Simulation summary

Task: estimate the r2SCAN+rVV10 result for the etch step (*O)3Si(CH3) + HF(g) → (*O)3SiF + CH4(g) (HF replacing CH3) on amorphous SiO2 with 4.1 Si-CH3 per nm² (initial Si site coordination: 3 O at 1.62/1.64/1.67 Å + 1 C at 1.85 Å, A_cell = 1.45 nm²) (remark: one patch of a glass that a learned potential made; one site of one small amorphous model).
Answer: ZPE(TS) − ZPE(adsorbed state) -0.09 eV, zero-point contribution to the energy of the transition state above the separated reactants -0.01 eV and ΔZPE of adsorption before reaction 0.07 eV

Q: What does r2SCAN+rVV10 give for the etch step (*Ge)(*GeH)(*Si)Si(OH) + H2O(g) → (*Ge)(*GeH)Si(OH)2 + *SiH (H2O breaking the Si-Si back bond) on (2×1)-reconstructed Si0.5Ge0.5(100) surface with each dimer atom terminated by one hydrogen atom (initial d(Si–O) = 1.66 Å, d(Si–Si) = 2.36 Å, d(Si–Ge) = 2.40 and 2.47 Å at the reacting Si, 2.36 Å bond cleaved, 1.22 nm² supercell) (remark: one random arrangement of the alloy)?
A: The ΔE_ZPE, adsorbed reactant to TS is -0.05 eV, the zero-point energy difference, transition state minus isolated reactants is 0.03 eV, the ΔZPE for reactant adsorption is 0.08 eV and the zero-point vibrational energy (ZPVE) contribution to the reaction energy from isolated reactants to product is 0.02 eV.

Q: What does r2SCAN+rVV10 give for the reaction H2O(g) → OH* + H* (dissociative adsorption) at the two atoms of one dimer (bare Si and bare Si) on otherwise Cl-covered Si(001)-2×1 (2.36 nm² cell)?
A: The change in zero-point energy from the adsorbed initial state to the transition state is -0.16 eV, the zero-point correction to E_TS − E(separated reactants) is -0.04 eV, the zero-point correction to the adsorption energy of the unreacted molecule is 0.12 eV and the zero-point correction to the reaction energy (from the separated reactants to the product) is 0.02 eV.

Q: What does r2SCAN+rVV10 give for the reaction SiH2* → SiH* + H* (further dissociation; following SiH4 → SiH3* + H* and then SiH3* → SiH2* + H*; the grafted Si is bonded to four Mo of the surface) on bare Mo(110) (1.12 nm² cell)?
A: The ZPE contribution to the activation energy is -0.05 eV and the ZPE contribution to the reaction energy ΔE is -0.02 eV.

Task: estimate the r2SCAN+rVV10 result for the reaction N-H* + HfCl4 → N-HfCl3* + HCl (first ligand exchange) on NH2/NH-terminated β-Si3N4(10-10) (4.5 NH2 nm⁻², 4.5 NH nm⁻²) (1.32 nm² slab cell).
Answer: change in activation energy on including ZPE, with the adsorbed state as the initial state -0.02 eV, zero-point vibrational contribution to the energy of the activated complex, relative to the separated reactants 0.01 eV, zero-point correction to E_ads before reaction 0.03 eV and zero-point energy correction to the reaction energy from the separated reactants to the separated products -0.16 eV

Task: estimate the r2SCAN+rVV10 result for the etch step *AlF2 + *F → AlF3(g) (the Al is an adatom, and takes F from the terrace) on RuAl(110) with 1.0 fluorine atoms per square nanometre on the terrace (lateral cell area of 1.00 nm²) (remark: r2SCAN+rVV10's magnetism here may be an artefact).
Answer: zero-point-energy contribution to the activation barrier -0.02 eV and ΔE_ZPE for the reaction to the separated products -0.01 eV

Task: estimate the r2SCAN+rVV10 result for the etch step *NH + HCl(g) → Cl (on 1 Zr) + *NH-H (HCl splitting its H-Cl bond; once the site has reacted with 1 HCl) on clean ZrN(100) (lateral cell area of 1.36 nm²).
Answer: ZPE(TS) − ZPE(adsorbed state) -0.04 eV, zero-point contribution to the energy of the transition state above the separated reactants 0.01 eV, ΔZPE of adsorption before reaction 0.04 eV and change in zero-point energy from the separated reactants to the product 0.21 eV

Q: What does r2SCAN+rVV10 give for the etch step *Ga + *AsH + HF(g) + HF(g) → *Ga-F + *AsH-H + HF(g) (HF splitting its H-F bond over Ga and AsH, with a second HF as the proton's relay) on GaAs(110), with one OH on each top Ga and one H on each top As (lateral cell area of 1.35 nm²) (remark: the surface is metastable, as it has a lower form)?
A: The ZPE(TS) − ZPE(adsorbed state) is -0.11 eV, the zero-point contribution to the energy of the transition state above the separated reactants is 0.04 eV, the ZPE correction to ΔE_coads of both molecules before reaction is 0.15 eV and the zero-point energy correction to the reaction energy, from separated reactants to separated products is 0.01 eV.

Q: What does r2SCAN+rVV10 give for the reaction Ru(EtCp)2 → C14H17Ru* + H* (dissociative adsorption) on unpassivated Ru(0001) surface (1.01 nm² slab cell) (remark: crowded by its periodic images)?
A: The change in activation energy on including ZPE, with the adsorbed state as the initial state is -0.17 eV and the zero-point vibrational contribution to the energy of the activated complex, relative to the separated reactants is -0.18 eV.

Task: estimate the r2SCAN+rVV10 result for the reaction Cl* + H* → HCl(g) (recombinative desorption) with one atom from each of two neighbouring top atoms that aren't dimerised (GeH-Cl and GeH-H) on otherwise H-terminated Ge(001)-(2×1) (2.56 nm² slab cell).
Answer: ZPE contribution to the activation energy -0.13 eV and ZPE contribution to the reaction energy, taken to the separated products -0.06 eV

Task: estimate the r2SCAN+rVV10 result for the reaction Si2H6(g) → SiH3* + SiH3* (dissociative adsorption; SiH3 goes to the Si atom and SiH3 to the Sn atom) at the two atoms of one dimer (bare Si and bare Sn) on otherwise H-covered Si(001)-2×1 (2.36 nm² cell).
Answer: change in activation energy on including ZPE, with the adsorbed state as the initial state 0.01 eV, zero-point vibrational contribution to the energy of the activated complex, relative to the separated reactants 0.04 eV and zero-point correction to E_ads before reaction 0.03 eV

Task: estimate the r2SCAN+rVV10 result for the reaction Ga(C2H5)3(g) → Ga(C2H5)2* + C2H5* (dissociative adsorption; Ga(C2H5)2 goes to the P atom and C2H5 to the In atom) at two top atoms that surface each other across a trough (bare In and bare P) on clean InP(110) surface (1.47 nm² slab cell).
Answer: change in activation energy on including ZPE, with the adsorbed state as the initial state -0.02 eV, zero-point vibrational contribution to the energy of the activated complex, relative to the separated reactants -0.03 eV, zero-point correction to E_ads before reaction -0.01 eV and zero-point correction to ΔE_rxn, from the separated reactants to the product 0.00 eV

Q: What does r2SCAN+rVV10 give for the reaction Be (adatom) + In (top layer) → Be (top layer) + In (adatom) (an adatom's exchange into the top layer) on clean InN(11-20) surface (1.40 nm² slab cell)?
A: The ZPE contribution to the activation energy is -0.01 eV and the ZPE contribution to the reaction energy ΔE is 0.02 eV.

Task: estimate the r2SCAN+rVV10 result for the reaction O-Hf(C5H5)(NMe2)2* + O3 → O-Hf(C5H5)(NMe2)(NMeCH2-OOOH)* (oxidant's insertion; following O-H* + HfCp(NMe2)3 → O-Hf(C5H5)(NMe2)2* + HNMe2; the grafted Hf is bonded to two O of the surface) on hydroxylated (-111) surface of monoclinic HfO2, bearing 2.3 terminal and 2.3 bridging OH groups per square nanometre (1.31 nm² slab cell) (remark: an electron probably moves on adsorption; the surface has already gained unpaired spins).
Answer: change in activation energy on including ZPE, with the adsorbed state as the initial state -0.13 eV and zero-point correction to E_ads before reaction 0.02 eV

Task: estimate the r2SCAN+rVV10 result for the etch step CH3Cl(g) → CH3 (on 1 O) + Cl (on 1 Ti) (CH3Cl breaking its C-Cl bond) on clean (110) facet of rutile-structured TiO2 (lateral cell area of 1.15 nm²) (remark: sensitive to the slab's thickness).
Answer: ZPE(TS) − ZPE(adsorbed state) -0.02 eV, zero-point contribution to the energy of the transition state above the separated reactants 0.02 eV, ΔZPE of adsorption before reaction 0.04 eV and change in zero-point energy from the separated reactants to the product 0.05 eV

Q: What does r2SCAN+rVV10 give for the reaction O-H* + O-HfCl3* → (O)2HfCl2* + HCl (later ligand exchange; following O-H* + HfCl4 → O-HfCl3* + HCl; the grafted Hf is bonded to one O and two OH of the surface) on hydroxylated hexagonal La2O3(0001), with 10.0 OH per nm² (1.20 nm² cell) (remark: the saddle may be that of another motion)?
A: The ZPE contribution to the activation energy is -0.14 eV.

Task: estimate the r2SCAN+rVV10 result for the reaction SiH4(g) → SiH3* + H* (dissociative adsorption; SiH3 goes to the As atom and H to the Si atom) at the two atoms of one dimer (bare Si and bare As) on clean Si(001)-(2×1) surface (2.36 nm² slab cell).
Answer: change in activation energy on including ZPE, with the adsorbed state as the initial state -0.01 eV, zero-point vibrational contribution to the energy of the activated complex, relative to the separated reactants 0.02 eV, zero-point correction to E_ads before reaction 0.03 eV and zero-point correction to ΔE_rxn, from the separated reactants to the product 0.06 eV

Q: What does r2SCAN+rVV10 give for the reaction SiH3Cl(g) → SiH3* + Cl* (dissociative adsorption) at two neighbouring top atoms (bare C and bare C) on 4H-SiC(000-1), otherwise H-terminated (0.98 nm² slab cell) (remark: its electronic state is in doubt)?
A: The change in activation energy on including ZPE, with the adsorbed state as the initial state is -0.05 eV and the zero-point vibrational contribution to the energy of the activated complex, relative to the separated reactants is -0.03 eV.

Task: estimate the r2SCAN+rVV10 result for the etch step *Ga + *NH2 + HF(g) → *Ga-F + NH3(g) (HF turning NH2 into NH3) on GaN(10-10) surface with one NH2 on every surface Ga atom and one H on every surface N atom (periodic slab with a lateral area of 0.99 nm²) (remark: the saddle covers only a later part of the step).
Answer: zero-point correction to the activation barrier (from the start of the path) 0.02 eV and zero-point energy difference, transition state minus isolated reactants 0.14 eV

Q: What does r2SCAN+rVV10 give for the ligand transfer F* + SiHCl(CH3)2 → Cl* + SiHF(CH3)2, which hands Cl to a top Mg atom (originally bonded to 5 F) on MgF2(110) facet (lateral cell area of 1.58 nm²)?
A: The ZPE(TS) − ZPE(adsorbed state) is -0.02 eV, the zero-point contribution to the energy of the transition state above the separated reactants is -0.01 eV and the ΔZPE of adsorption before reaction is 0 eV.

Task: estimate the r2SCAN+rVV10 result for the etch step SF6(g) → F (on 2 Cu) + F (on 3 Cu) + SF4 (on 1 Cu), where the SF4 is held only through its F, with no bond from its S to the surface (SF6 breaking its S-F bond) on (111)-oriented copper with a clean surface (lateral cell area of 0.88 nm²) (remark: a structure isn't fully relaxed).
Answer: ZPE(TS) − ZPE(adsorbed state) -0.15 eV and zero-point contribution to the energy of the transition state above the separated reactants -0.15 eV

Task: estimate the r2SCAN+rVV10 result for the etch step *Ge + *OH + HF(g) → *Ge-F + H2O(g) (HF turning OH into H2O; once the site has reacted with 1 HF) on clean (110) facet of rutile-structured GeO2 (lateral cell area of 1.07 nm²) (remark: sensitive to the slab's thickness).
Answer: ZPE(TS) − ZPE(adsorbed state) -0.08 eV, zero-point contribution to the energy of the transition state above the separated reactants 0.02 eV, ΔZPE of adsorption before reaction 0.09 eV and zero-point energy correction to the reaction energy, from separated reactants to separated products -0.02 eV

Q: What does r2SCAN+rVV10 give for the reaction O-SnMe3* + H2O → O-SnMe2(OH)* + CH4 (co-reactant's ligand exchange; following O-H* + SnMe4 → O-SnMe3* + CH4; the grafted Sn is bonded to one O of the surface) on amorphous InGaZnO4 with 6.9 OH per nm² (1.16 nm² cell) (remark: one patch of a glass that a learned potential made)?
A: The change in activation energy on including ZPE, with the adsorbed state as the initial state is -0.14 eV, the zero-point vibrational contribution to the energy of the activated complex, relative to the separated reactants is -0.03 eV, the zero-point correction to E_ads before reaction is 0.10 eV and the zero-point energy correction to the reaction energy from the separated reactants to the separated products is 0.05 eV.

Task: estimate the r2SCAN+rVV10 result for the ligand transfer F* + SiCl2(CH3)2 → Cl* + SiFCl(CH3)2, which hands Cl to a top Al atom (originally bonded to 3 O and 3 F) on fluorinated α-Al2O3(0001), with 15.3 F per nm² (1.37 nm² cell).
Answer: ZPE(TS) − ZPE(adsorbed state) -0.06 eV, zero-point contribution to the energy of the transition state above the separated reactants -0.06 eV and ΔZPE of adsorption before reaction 0 eV